First-principles data

- orthorhombic cadmium nitride (CdN2) [#58], spin-unpolarized: r2SCAN+rVV10 formation energy 0.41 eV per atom